DFT results

## Σ5 (310)[001] symmetric tilt grain boundary in β-Sn
r2SCAN meta-GGA results
remark: not checked against measurements
bulk cleavage energy on the grain boundary planes: 1.00 J/m²

## Σ13(320)[001] STGB in bcc Fe
r2SCAN meta-GGA results
remark: not checked against measurements
bulk cleavage energy on the grain boundary planes: 5.11 J/m²